Calculated properties

α-cristobalite SiO2(101) with 4.9 single silanols per nm², band of the antisymmetric N-H stretch of NH2 bonded to Hf (one mode per cell) at the reacting site after the step O-HfI3* + NH3 → O-HfI2(NH2)* + HI (earlier: HfI4 binds at O-H and loses I as HI), 1.6 nm² cell / rev-vdW-DF2 (remark: such values missed their lab check in r2SCAN+rVV10; the product may have lower forms) / harmonic vibrational frequency 3458 cm^-1